Simulation summary

Calculations on Ba2Au3P (Pmm2) with r2SCAN meta-GGA yield a nearest neighbours (Au–P) of 2.49 Å, a nearest neighbours (Au–Au) of 2.79 Å, a nearest neighbours (Ba–Au) of 3.33 Å and a nearest neighbours (Ba–P) of 3.41 Å.